compound; space group; system; method; remark; result; lab value
tetragonal BaO2; -; (001) slab, t_film = 10.3 Å; PBE; -; computed band gap 2.30 eV; -
Ga1 In1 N3 Sc1; P3m1; (11-20) slab, t_film = 9.5 Å; PBEsol; -; "mean distance to the nearest neighbour 2.056 Å; distance between the film's outermost nuclei 8.279 Å; shortest distance between two atoms 1.946 Å"; -
Bi1 S1 Sb1 Te2; R3m; two-dimensional structure, 1 layer thick; LDA; doubtful; ionization energy 5.36 eV; -
wurtzite CuCl; P6_3mc; (11-20) slab, t_film = 3.7 Å; PBEsol; -; computed band gap 1.65 eV; bulk CuCl (F-43m): band gap = 3.31 eV
ordered GaP0.5As0.5; Cm; neutral hydrogen interstitial defect (H_i), -0.75% biaxial strain in the (11-20) plane (cubic {110}), 36-atom supercell, referenced to the pure elements; PBEsol; -; formation energy 1.71 eV; -
alpha-quartz SiO2; -; substitutional nitrogen on the oxygen site (N_O), sublattice concentration 1/18; PBE+D3; doubtful: it includes the strain energy of another functional's geometry; substitution energy 4.90 eV; -
O2 Ru1; -; slab model of the (100) surface, thickness ≈ 11 Å, Se substituted for the outermost O; PBEsol; -; density of states within about 0.2 eV of the Fermi level 0.502 states/eV per atom; -
HfZr3S8; P1; neutral Zr vacancy (site 1 of 3), 24-atom cell; r2SCAN; doubtful; net spin moment of the cell 1.938 μB; -
Rb3Au3Sb2; R-3m; Co substituting for Au, 1 in 12; PBEsol; -; "computed widest gap near the Fermi level 0.350 eV; computed gap between filled and empty levels 0.350 eV"; -
Pt2GeSi; P21/m; -; LDA; -; density of states within about 0.2 eV of the Fermi level 0.269 states/eV per atom; -
Sc2TaNbN4O2; Amm2; -; PBE; -; "shear modulus (Hill average) 36.13 GPa; Young's modulus (Hill average) 100.2 GPa; highest zone-centre vibration of the computed cell 840.1 cm⁻¹; energy of mixing from ScNbN2O and ScTaN2O in the Cmmm structure 0.287 meV/atom; Poisson's ratio (Hill average) 0.387; longitudinal speed of sound in a polycrystal 6.564 km/s"; -
TaV; Cmmm; (100) surface, 8.0 Å film; PBEsol; -; density of states within about 0.2 eV of the Fermi level 1.137 states/eV per atom; -
As1 Cd1 Pt5; P4/mmm; -; PBE; -; "lattice constant a 4.024 Å; lattice constant c 7.260 Å; density 16.42 g/cm³; mean distance to the nearest neighbour 2.625 Å; mean distance from As to its 8 nearest neighbours 2.537 Å"; -
Al2CS; Cm; neutral Al vacancy (3-fold site), under -1.6% of biaxial strain in the (11-20) plane (on the ordered crystal's own axes), 32-atom cell, from the pure elements; PBEsol; -; formation energy 6.14 eV; -
rock-salt BaS; Fm-3m; (110) surface, 4.4 Å film; PBE0@PBE; -; computed band gap 4.03 eV; bulk BaS (rock salt, Fm-3m): band gap = 3.78 eV (indirect)
Mo1 S1 Se1; Cm; two-dimensional structure, 3 layers thick; rev-vdW-DF2; doubtful; electron affinity 4.46 eV; -